Relaxed structures from a DFT study of interstitial B at the 1/2⟨110⟩ edge dislocation in Ni (Fm-3m)

They can include metastable forms and reference structures, such as a clean host or a free molecule. Learned potentials proposed many of the starting structures, and made any amorphous part.

The defect in the dipole's cell (BNi744, net moment 476.1 μB), relaxed in RPBE with the first 496 atoms held:
745
Lattice="39.1815 0 0 0.065 24.6281 2.177 0 0 8.7077" pbc="T T T"
Ni 5.108 1.244 0.644
Ni 7.734 1.296 0.631
Ni 10.379 1.299 0.629
Ni 13.014 1.258 0.639
Ni 28.683 6.847 0.636
Ni 23.668 6.92 0.636
Ni 26.174 6.865 0.636
Ni 31.193 6.863 0.636
Ni 33.701 6.915 0.635
Ni 21.172 7.009 0.636
Ni 36.202 7.001 0.634
Ni 18.698 7.128 0.649
Ni 38.684 7.111 0.64
Ni 33.866 0.796 0.716
Ni 36.464 0.9 0.699
Ni 39.068 1.021 0.682
Ni 2.495 1.144 0.663
Ni 15.633 1.165 0.658
Ni 1.95 7.242 0.672
Ni 16.267 7.271 0.694
Ni 4.35 7.377 0.751
Ni 13.881 7.39 0.792
Ni 6.726 7.414 0.866
Ni 9.112 7.386 0.933
Ni 11.504 7.396 0.901
Ni 17.029 3.124 1.344
Ni 3.725 3.226 1.322
Ni 14.4 3.247 1.309
Ni 6.372 3.305 1.284
Ni 9.052 3.316 1.261
Ni 11.738 3.307 1.273
Ni 32.53 2.794 1.404
Ni 35.106 2.874 1.392
Ni 37.691 2.981 1.375
Ni 1.107 3.103 1.352
Ni 24.971 8.947 1.364
Ni 27.45 8.913 1.356
Ni 29.931 8.911 1.356
Ni 32.411 8.943 1.363
Ni 22.498 9.021 1.375
Ni 34.887 9.013 1.372
Ni 20.04 9.131 1.393
Ni 37.35 9.117 1.386
Ni 0.614 9.246 1.412
Ni 17.6 9.268 1.424
Ni 34.765 15.207 1.408
Ni 3.046 9.382 1.454
Ni 15.171 9.404 1.471
Ni 5.475 9.473 1.51
Ni 12.743 9.474 1.529
Ni 37.196 15.342 1.452
Ni 0.458 15.472 1.48
Ni 2.919 15.581 1.495
Ni 15.308 15.595 1.495
Ni 5.393 15.655 1.505
Ni 7.874 15.692 1.512
Ni 10.355 15.694 1.513
Ni 12.835 15.663 1.506
Ni 7.901 9.487 1.557
Ni 10.321 9.48 1.565
Ni 7.706 5.32 1.839
Ni 10.4 5.315 1.826
Ni 4.979 5.29 1.928
Ni 13.115 5.297 1.888
Ni 18.449 5.08 2.047
Ni 2.304 5.186 2.016
Ni 15.824 5.208 1.991
Ni 31.219 4.811 2.102
Ni 33.765 4.868 2.095
Ni 36.318 4.956 2.081
Ni 38.884 5.065 2.058
Ni 28.695 10.974 2.074
Ni 31.156 10.986 2.083
Ni 33.618 11.035 2.101
Ni 36.073 11.129 2.122
Ni 38.519 11.255 2.146
Ni 6.521 23.87 2.143
Ni 9.123 23.899 2.14
Ni 11.729 23.88 2.143
Ni 18.88 11.273 2.152
Ni 1.777 11.389 2.175
Ni 16.441 11.41 2.183
Ni 4.22 11.498 2.208
Ni 13.998 11.509 2.219
Ni 6.668 11.551 2.242
Ni 35.863 17.345 2.189
Ni 38.304 17.478 2.225
Ni 1.602 17.592 2.234
Ni 4.101 17.68 2.233
Ni 6.608 17.737 2.232
Ni 11.627 17.743 2.233
Ni 14.134 17.693 2.233
Ni 9.118 17.758 2.233
Ni 35.293 23.446 2.207
Ni 37.903 23.568 2.189
Ni 1.325 23.69 2.171
Ni 3.924 23.797 2.155
Ni 14.329 23.814 2.152
Ni 9.111 11.559 2.261
Ni 11.552 11.55 2.251
Ni 1.19 1.083 2.85
Ni 3.801 1.199 2.83
Ni 14.324 1.217 2.825
Ni 6.419 1.277 2.813
Ni 9.055 1.302 2.806
Ni 11.7 1.285 2.81
Ni 29.938 6.85 2.813
Ni 24.92 6.888 2.813
Ni 27.428 6.852 2.813
Ni 32.447 6.885 2.813
Ni 22.418 6.961 2.812
Ni 34.953 6.954 2.812
Ni 19.931 7.065 2.817
Ni 37.446 7.053 2.812
Ni 0.732 7.174 2.829
Ni 17.476 7.196 2.843
Ni 32.365 13.067 2.815
Ni 34.812 13.142 2.85
Ni 35.164 0.845 2.885
Ni 37.765 0.959 2.868
Ni 3.156 7.313 2.882
Ni 15.07 7.342 2.914
Ni 37.253 13.266 2.881
Ni 0.512 13.399 2.909
Ni 2.961 13.516 2.931
Ni 15.26 13.531 2.935
Ni 5.305 19.762 2.947
Ni 7.85 19.805 2.942
Ni 10.393 19.809 2.942
Ni 12.938 19.773 2.947
Ni 5.539 7.412 2.986
Ni 12.693 7.405 3.028
Ni 5.42 13.593 2.951
Ni 7.882 13.627 2.967
Ni 10.342 13.628 2.97
Ni 12.802 13.6 2.956
Ni 36.792 19.465 3.01
Ni 0.195 19.583 2.977
Ni 2.755 19.685 2.958
Ni 7.917 7.398 3.088
Ni 10.31 7.385 3.107
Ni 7.709 3.316 3.446
Ni 10.396 3.313 3.439
Ni 38.988 3.041 3.541
Ni 2.413 3.166 3.515
Ni 15.718 3.189 3.505
Ni 5.044 3.275 3.48
Ni 13.074 3.287 3.467
Ni 26.21 8.926 3.536
Ni 28.69 8.908 3.532
Ni 31.171 8.923 3.536
Ni 23.733 8.979 3.546
Ni 33.65 8.973 3.544
Ni 33.817 2.83 3.576
Ni 36.397 2.925 3.561
Ni 21.267 9.072 3.56
Ni 36.121 9.061 3.555
Ni 18.818 9.197 3.583
Ni 38.576 9.179 3.574
Ni 1.832 9.315 3.608
Ni 16.385 9.34 3.623
Ni 33.551 15.156 3.557
Ni 35.98 15.273 3.609
Ni 38.416 15.409 3.645
Ni 3.975 21.765 3.647
Ni 6.55 21.832 3.638
Ni 11.697 21.841 3.638
Ni 14.274 21.78 3.647
Ni 9.123 21.859 3.636
Ni 4.26 9.437 3.658
Ni 13.957 9.45 3.677
Ni 6.689 9.487 3.714
Ni 9.111 9.482 3.743
Ni 11.531 9.481 3.729
Ni 1.686 15.53 3.666
Ni 4.155 15.623 3.677
Ni 14.072 15.634 3.678
Ni 6.633 15.678 3.686
Ni 9.115 15.697 3.69
Ni 11.595 15.683 3.687
Ni 35.373 21.423 3.711
Ni 37.983 21.548 3.684
Ni 1.394 21.666 3.663
Ni 9.055 5.318 4.001
Ni 11.751 5.312 4.023
Ni 6.346 5.315 4.052
Ni 14.48 5.262 4.12
Ni 19.742 5.019 4.241
Ni 37.598 5.008 4.248
Ni 0.997 5.125 4.218
Ni 17.145 5.144 4.201
Ni 3.63 5.245 4.156
Ni 29.947 4.797 4.28
Ni 32.491 4.835 4.277
Ni 35.04 4.909 4.266
Ni 29.926 10.977 4.254
Ni 32.387 11.005 4.269
Ni 34.847 11.077 4.288
Ni 20.1 11.204 4.315
Ni 37.297 11.19 4.31
Ni 0.557 11.322 4.337
Ni 17.661 11.343 4.344
Ni 34.66 17.274 4.329
Ni 2.625 23.747 4.339
Ni 5.222 23.839 4.325
Ni 7.821 23.89 4.318
Ni 10.426 23.895 4.318
Ni 13.029 23.852 4.323
Ni 2.998 11.449 4.368
Ni 5.444 11.532 4.402
Ni 12.774 11.536 4.413
Ni 15.22 11.467 4.377
Ni 7.89 11.559 4.431
Ni 10.331 11.557 4.436
Ni 37.078 17.414 4.389
Ni 0.359 17.538 4.409
Ni 2.849 17.64 4.411
Ni 5.354 17.713 4.409
Ni 12.881 17.723 4.41
Ni 7.863 17.752 4.409
Ni 10.373 17.755 4.41
Ni 36.598 23.506 4.375
Ni 39.206 23.63 4.357
Ni 39.068 1.021 5.036
Ni 2.495 1.144 5.017
Ni 5.109 1.244 4.998
Ni 15.633 1.165 5.012
Ni 7.734 1.296 4.985
Ni 10.379 1.299 4.983
Ni 13.014 1.258 4.993
Ni 28.683 6.847 4.99
Ni 23.668 6.92 4.989
Ni 26.174 6.865 4.99
Ni 31.193 6.863 4.99
Ni 33.701 6.915 4.989
Ni 21.172 7.009 4.99
Ni 36.202 7.001 4.988
Ni 18.698 7.128 5.003
Ni 38.684 7.111 4.994
Ni 1.95 7.242 5.026
Ni 16.267 7.271 5.048
Ni 33.589 13.097 5.01
Ni 36.033 13.2 5.043
Ni 33.866 0.796 5.069
Ni 36.464 0.9 5.053
Ni 4.35 7.376 5.105
Ni 13.881 7.39 5.146
Ni 38.473 13.333 5.073
Ni 1.735 13.461 5.097
Ni 16.486 13.479 5.1
Ni 4.189 13.56 5.118
Ni 6.651 13.615 5.137
Ni 9.112 13.63 5.148
Ni 11.572 13.618 5.142
Ni 14.032 13.571 5.123
Ni 1.477 19.636 5.143
Ni 4.031 19.727 5.128
Ni 14.212 19.741 5.128
Ni 6.578 19.788 5.12
Ni 9.122 19.812 5.119
Ni 11.665 19.796 5.121
Ni 6.726 7.414 5.22
Ni 35.48 19.403 5.214
Ni 38.089 19.525 5.168
Ni 9.112 7.386 5.287
Ni 11.504 7.395 5.255
Ni 6.372 3.305 5.638
Ni 9.051 3.316 5.615
Ni 11.738 3.307 5.626
Ni 35.106 2.874 5.746
Ni 37.691 2.981 5.728
Ni 1.107 3.103 5.706
Ni 17.029 3.124 5.698
Ni 3.725 3.226 5.675
Ni 14.4 3.247 5.663
Ni 24.971 8.947 5.717
Ni 27.45 8.913 5.71
Ni 29.931 8.911 5.71
Ni 32.411 8.943 5.716
Ni 22.498 9.021 5.729
Ni 34.887 9.013 5.726
Ni 20.04 9.131 5.746
Ni 37.35 9.117 5.739
Ni 32.53 2.794 5.758
Ni 0.614 9.246 5.765
Ni 17.6 9.268 5.778
Ni 3.046 9.382 5.808
Ni 15.171 9.404 5.825
Ni 34.765 15.207 5.761
Ni 37.196 15.342 5.806
Ni 0.458 15.472 5.834
Ni 2.919 15.581 5.849
Ni 15.308 15.595 5.849
Ni 0.1 21.609 5.85
Ni 2.686 21.719 5.832
Ni 5.263 21.803 5.819
Ni 12.985 21.815 5.818
Ni 7.837 21.851 5.813
Ni 10.41 21.855 5.814
Ni 5.475 9.473 5.864
Ni 7.901 9.487 5.911
Ni 10.321 9.48 5.919
Ni 12.743 9.474 5.883
Ni 5.393 15.655 5.858
Ni 7.874 15.692 5.866
Ni 10.355 15.694 5.867
Ni 12.835 15.663 5.86
Ni 36.681 21.485 5.874
Ni 7.706 5.32 6.193
Ni 10.4 5.315 6.18
Ni 13.115 5.297 6.241
Ni 15.824 5.208 6.345
Ni 4.98 5.29 6.282
Ni 33.765 4.868 6.449
Ni 36.318 4.956 6.435
Ni 18.449 5.08 6.401
Ni 38.884 5.065 6.412
Ni 2.304 5.186 6.37
Ni 28.695 10.974 6.428
Ni 31.156 10.986 6.437
Ni 31.219 4.811 6.456
Ni 33.618 11.035 6.455
Ni 36.073 11.129 6.476
Ni 18.88 11.273 6.506
Ni 38.519 11.255 6.5
Ni 1.777 11.389 6.529
Ni 16.441 11.41 6.537
Ni 35.863 17.345 6.543
Ni 37.903 23.568 6.542
Ni 1.325 23.69 6.525
Ni 3.924 23.797 6.508
Ni 14.329 23.814 6.506
Ni 6.521 23.87 6.497
Ni 9.123 23.899 6.494
Ni 11.729 23.88 6.496
Ni 4.22 11.498 6.562
Ni 13.998 11.509 6.572
Ni 6.668 11.551 6.596
Ni 9.111 11.559 6.614
Ni 11.552 11.55 6.605
Ni 38.304 17.478 6.579
Ni 1.602 17.592 6.588
Ni 4.101 17.68 6.587
Ni 6.608 17.737 6.586
Ni 11.627 17.743 6.587
Ni 14.134 17.693 6.587
Ni 9.118 17.758 6.587
Ni 35.293 23.446 6.561
Ni 35.164 0.845 7.239
Ni 37.765 0.959 7.222
Ni 1.19 1.083 7.204
Ni 3.801 1.199 7.184
Ni 14.324 1.217 7.179
Ni 6.419 1.277 7.167
Ni 9.056 1.302 7.16
Ni 11.699 1.285 7.164
Ni 29.938 6.85 7.167
Ni 24.92 6.888 7.167
Ni 27.428 6.852 7.167
Ni 32.447 6.885 7.167
Ni 22.418 6.961 7.166
Ni 34.953 6.954 7.166
Ni 19.931 7.065 7.171
Ni 37.446 7.053 7.167
Ni 0.732 7.174 7.183
Ni 17.476 7.196 7.197
Ni 3.156 7.313 7.236
Ni 32.365 13.067 7.169
Ni 34.812 13.142 7.204
Ni 37.253 13.266 7.235
Ni 15.07 7.342 7.268
Ni 5.539 7.412 7.34
Ni 0.512 13.399 7.263
Ni 2.961 13.516 7.285
Ni 15.26 13.531 7.289
Ni 5.42 13.593 7.305
Ni 7.882 13.627 7.321
Ni 10.342 13.628 7.324
Ni 12.802 13.6 7.31
Ni 0.195 19.583 7.331
Ni 2.755 19.685 7.312
Ni 5.305 19.762 7.3
Ni 7.85 19.805 7.296
Ni 10.393 19.809 7.296
Ni 12.938 19.773 7.301
Ni 7.917 7.398 7.442
Ni 12.694 7.405 7.382
Ni 36.792 19.465 7.364
Ni 10.31 7.385 7.461
Ni 5.044 3.275 7.834
Ni 7.709 3.316 7.8
Ni 10.396 3.314 7.793
Ni 13.074 3.287 7.821
Ni 33.817 2.83 7.93
Ni 36.397 2.925 7.915
Ni 38.988 3.041 7.895
Ni 2.413 3.167 7.869
Ni 15.718 3.19 7.859
Ni 26.21 8.926 7.89
Ni 28.69 8.908 7.886
Ni 31.171 8.923 7.89
Ni 23.733 8.979 7.9
Ni 33.65 8.973 7.898
Ni 21.267 9.072 7.914
Ni 36.121 9.061 7.909
Ni 18.818 9.197 7.937
Ni 38.576 9.179 7.928
Ni 33.551 15.156 7.911
Ni 1.832 9.315 7.962
Ni 16.385 9.34 7.977
Ni 4.26 9.437 8.012
Ni 13.957 9.45 8.031
Ni 35.98 15.273 7.963
Ni 38.416 15.409 7.999
Ni 1.686 15.53 8.02
Ni 4.155 15.623 8.031
Ni 14.072 15.634 8.032
Ni 6.633 15.678 8.04
Ni 9.115 15.697 8.045
Ni 11.595 15.683 8.042
Ni 37.984 21.548 8.038
Ni 1.394 21.666 8.017
Ni 3.975 21.765 8.001
Ni 6.55 21.832 7.992
Ni 11.697 21.841 7.992
Ni 14.274 21.78 8.001
Ni 9.123 21.859 7.99
Ni 6.689 9.487 8.068
Ni 9.111 9.482 8.098
Ni 11.531 9.481 8.083
Ni 35.373 21.423 8.065
Ni 6.346 5.315 8.406
Ni 9.054 5.318 8.355
Ni 11.751 5.312 8.377
Ni 3.63 5.245 8.51
Ni 14.48 5.262 8.474
Ni 29.947 4.797 8.635
Ni 32.491 4.835 8.631
Ni 35.04 4.909 8.62
Ni 19.742 5.019 8.595
Ni 37.598 5.008 8.602
Ni 0.997 5.125 8.572
Ni 17.145 5.144 8.556
Ni 29.926 10.976 8.608
Ni 32.387 11.005 8.623
Ni 34.847 11.077 8.642
Ni 20.1 11.204 8.669
Ni 37.297 11.19 8.664
Ni 0.557 11.322 8.691
Ni 17.661 11.343 8.698
Ni 2.998 11.449 8.722
Ni 15.22 11.467 8.731
Ni 34.66 17.274 8.683
Ni 37.078 17.414 8.743
Ni 36.598 23.506 8.729
Ni 39.206 23.63 8.711
Ni 2.625 23.747 8.694
Ni 5.222 23.839 8.679
Ni 7.821 23.89 8.672
Ni 10.426 23.895 8.672
Ni 13.029 23.852 8.677
Ni 5.444 11.532 8.757
Ni 12.774 11.536 8.767
Ni 7.89 11.559 8.785
Ni 10.331 11.557 8.79
Ni 0.359 17.538 8.763
Ni 2.85 17.64 8.765
Ni 5.354 17.713 8.763
Ni 12.881 17.723 8.764
Ni 7.863 17.752 8.763
Ni 10.373 17.755 8.764
Ni 33.589 13.097 9.364
Ni 36.033 13.2 9.397
Ni 38.473 13.333 9.427
Ni 1.735 13.461 9.452
Ni 16.486 13.479 9.454
Ni 4.189 13.56 9.472
Ni 6.651 13.615 9.491
Ni 9.112 13.63 9.502
Ni 11.572 13.618 9.496
Ni 14.032 13.571 9.477
Ni 38.089 19.525 9.522
Ni 1.477 19.636 9.497
Ni 4.031 19.727 9.482
Ni 14.212 19.741 9.482
Ni 6.578 19.788 9.475
Ni 9.121 19.812 9.473
Ni 11.665 19.796 9.475
Ni 35.48 19.403 9.569
Ni 36.681 21.485 10.228
Ni 0.1 21.609 10.204
Ni 2.686 21.719 10.186
Ni 5.263 21.803 10.173
Ni 12.985 21.815 10.173
Ni 7.837 21.851 10.168
Ni 10.41 21.855 10.168
Ni 26.063 0.733 0.719
Ni 28.67 0.71 0.725
Ni 31.272 0.732 0.726
Ni 23.458 0.806 0.705
Ni 20.852 0.918 0.692
Ni 18.244 1.044 0.677
Ni 24.808 2.798 1.398
Ni 27.383 2.754 1.405
Ni 29.957 2.753 1.408
Ni 22.227 2.885 1.385
Ni 19.636 2.998 1.368
Ni 25.073 15.112 1.355
Ni 32.338 15.125 1.352
Ni 22.641 15.211 1.408
Ni 20.212 15.357 1.452
Ni 17.769 15.488 1.479
Ni 28.71 17.211 1.943
Ni 26.325 17.189 1.985
Ni 31.095 17.188 1.996
Ni 26.131 4.814 2.099
Ni 28.675 4.794 2.103
Ni 23.584 4.873 2.091
Ni 21.027 4.966 2.075
Ni 23.774 11.039 2.105
Ni 26.234 10.986 2.085
Ni 21.321 11.14 2.126
Ni 23.949 17.186 2.108
Ni 33.469 17.216 2.105
Ni 21.551 17.359 2.187
Ni 19.105 17.493 2.22
Ni 16.628 17.606 2.229
Ni 27.424 23.316 2.241
Ni 30.063 23.311 2.238
Ni 24.775 23.362 2.221
Ni 32.684 23.354 2.228
Ni 22.138 23.468 2.203
Ni 19.525 23.592 2.185
Ni 16.924 23.713 2.168
B 24.7 20.265 2.358
Ni 16.937 1.107 2.846
Ni 27.479 13.044 2.79
Ni 29.92 13.042 2.789
Ni 25.035 13.065 2.819
Ni 27.373 0.721 2.903
Ni 29.976 0.719 2.906
Ni 24.76 0.763 2.888
Ni 32.571 0.76 2.899
Ni 22.152 0.863 2.879
Ni 19.547 0.981 2.863
Ni 22.589 13.148 2.853
Ni 20.15 13.281 2.884
Ni 17.71 13.417 2.911
Ni 20.579 19.485 2.989
Ni 18.025 19.601 2.968
Ni 15.48 19.701 2.955
Ni 23.145 19.308 3.062
Ni 34.155 19.347 3.075
Ni 26.127 19.261 3.239
Ni 28.764 19.283 3.226
Ni 31.449 19.286 3.177
Ni 18.334 3.061 3.534
Ni 26.284 15.118 3.505
Ni 28.705 15.115 3.481
Ni 31.124 15.113 3.504
Ni 28.672 2.75 3.586
Ni 23.519 2.836 3.57
Ni 26.095 2.77 3.58
Ni 31.244 2.77 3.585
Ni 20.932 2.94 3.555
Ni 23.856 15.153 3.563
Ni 21.428 15.283 3.609
Ni 18.993 15.426 3.644
Ni 16.54 15.545 3.664
Ni 32.749 21.323 3.748
Ni 22.017 21.449 3.715
Ni 19.426 21.573 3.68
Ni 16.845 21.688 3.661
Ni 27.443 21.307 3.801
Ni 30.095 21.291 3.78
Ni 24.726 21.406 3.887
Ni 27.519 17.205 4.135
Ni 29.906 17.202 4.134
Ni 25.133 17.193 4.223
Ni 32.282 17.187 4.226
Ni 24.858 4.838 4.273
Ni 27.403 4.798 4.279
Ni 22.307 4.916 4.261
Ni 25.004 11.007 4.272
Ni 27.465 10.976 4.254
Ni 22.546 11.085 4.292
Ni 22.754 17.264 4.342
Ni 15.625 23.768 4.337
Ni 20.335 17.431 4.384
Ni 17.87 17.553 4.403
Ni 15.382 17.653 4.408
Ni 26.126 23.348 4.412
Ni 28.754 23.315 4.42
Ni 31.378 23.327 4.413
Ni 23.432 23.423 4.387
Ni 33.99 23.396 4.395
Ni 20.826 23.531 4.371
Ni 18.223 23.655 4.354
Ni 20.852 0.917 5.048
Ni 18.244 1.043 5.032
Ni 28.7 13.041 4.962
Ni 31.143 13.049 4.977
Ni 23.811 13.099 5.014
Ni 26.258 13.051 4.978
Ni 21.368 13.211 5.046
Ni 26.059 0.725 5.069
Ni 28.671 0.708 5.082
Ni 31.273 0.732 5.081
Ni 23.461 0.8 5.058
Ni 18.93 13.351 5.075
Ni 16.754 19.654 5.137
Ni 21.896 19.415 5.191
Ni 19.308 19.543 5.153
Ni 24.653 19.311 5.345
Ni 32.805 19.306 5.305
Ni 27.425 19.283 5.418
Ni 30.099 19.28 5.387
Ni 22.228 2.882 5.739
Ni 19.636 2.997 5.722
Ni 25.071 15.128 5.708
Ni 27.497 15.113 5.663
Ni 29.915 15.113 5.663
Ni 32.338 15.125 5.706
Ni 27.381 2.75 5.759
Ni 24.808 2.794 5.752
Ni 29.956 2.752 5.762
Ni 22.642 15.211 5.768
Ni 20.213 15.358 5.806
Ni 17.769 15.488 5.832
Ni 18.136 21.631 5.847
Ni 15.558 21.738 5.83
Ni 31.424 21.298 5.943
Ni 23.332 21.373 5.907
Ni 34.064 21.367 5.905
Ni 20.725 21.507 5.866
Ni 26.087 21.291 5.967
Ni 28.763 21.292 5.964
Ni 26.325 17.194 6.337
Ni 28.713 17.208 6.296
Ni 23.584 4.872 6.444
Ni 21.027 4.965 6.429
Ni 26.234 10.986 6.438
Ni 31.096 17.188 6.35
Ni 26.131 4.812 6.453
Ni 28.674 4.792 6.457
Ni 23.774 11.039 6.458
Ni 21.321 11.14 6.48
Ni 23.948 17.22 6.463
Ni 33.469 17.216 6.459
Ni 21.55 17.358 6.543
Ni 19.526 23.591 6.54
Ni 16.924 23.713 6.522
Ni 19.105 17.493 6.573
Ni 16.628 17.606 6.583
Ni 24.77 23.343 6.552
Ni 27.425 23.311 6.591
Ni 30.065 23.312 6.596
Ni 32.685 23.354 6.582
Ni 22.137 23.465 6.555
Ni 27.482 13.037 7.143
Ni 29.922 13.041 7.143
Ni 24.761 0.756 7.243
Ni 22.159 0.855 7.228
Ni 19.549 0.979 7.216
Ni 16.938 1.107 7.199
Ni 22.587 13.147 7.207
Ni 25.034 13.064 7.171
Ni 20.149 13.281 7.238
Ni 27.361 0.708 7.251
Ni 29.97 0.712 7.257
Ni 32.57 0.759 7.253
Ni 17.709 13.417 7.265
Ni 20.585 19.48 7.339
Ni 18.027 19.6 7.321
Ni 15.48 19.701 7.308
Ni 34.155 19.347 7.429
Ni 23.177 19.357 7.363
Ni 26.046 19.278 7.55
Ni 31.448 19.285 7.531
Ni 28.762 19.278 7.576
Ni 28.708 15.113 7.834
Ni 28.668 2.745 7.937
Ni 23.519 2.835 7.923
Ni 26.095 2.768 7.933
Ni 31.242 2.768 7.938
Ni 20.934 2.937 7.907
Ni 18.334 3.061 7.888
Ni 23.855 15.149 7.913
Ni 26.293 15.095 7.852
Ni 31.125 15.113 7.858
Ni 21.429 15.287 7.964
Ni 18.993 15.425 7.998
Ni 16.54 15.545 8.018
Ni 22.026 21.441 8.049
Ni 19.428 21.571 8.033
Ni 16.846 21.687 8.014
Ni 24.687 21.313 8.054
Ni 27.418 21.279 8.119
Ni 30.092 21.289 8.134
Ni 32.748 21.322 8.101
Ni 27.518 17.203 8.477
Ni 29.906 17.201 8.489
Ni 24.858 4.838 8.626
Ni 27.403 4.798 8.632
Ni 22.307 4.915 8.614
Ni 25.004 11.006 8.625
Ni 27.465 10.974 8.608
Ni 22.546 11.084 8.646
Ni 25.155 17.13 8.565
Ni 32.282 17.187 8.58
Ni 22.766 17.29 8.685
Ni 20.334 17.427 8.738
Ni 26.082 23.316 8.743
Ni 23.462 23.399 8.73
Ni 33.99 23.396 8.749
Ni 20.835 23.525 8.725
Ni 18.224 23.654 8.708
Ni 15.625 23.768 8.691
Ni 17.87 17.552 8.756
Ni 15.382 17.652 8.762
Ni 28.736 23.3 8.771
Ni 31.376 23.325 8.767
Ni 26.259 13.044 9.332
Ni 28.7 13.041 9.317
Ni 31.142 13.049 9.331
Ni 23.811 13.096 9.367
Ni 21.368 13.212 9.399
Ni 18.93 13.35 9.429
Ni 24.484 19.218 9.478
Ni 21.85 19.408 9.52
Ni 19.299 19.542 9.506
Ni 16.751 19.653 9.49
Ni 27.438 19.27 9.739
Ni 30.099 19.28 9.74
Ni 32.805 19.306 9.658
Ni 27.496 15.113 10.016
Ni 29.914 15.113 10.018
Ni 23.306 21.396 10.223
Ni 20.719 21.507 10.222
Ni 18.133 21.631 10.2
Ni 15.557 21.738 10.184
Ni 26.129 21.318 10.252
Ni 28.759 21.287 10.317
Ni 31.425 21.298 10.297
Ni 34.064 21.367 10.259
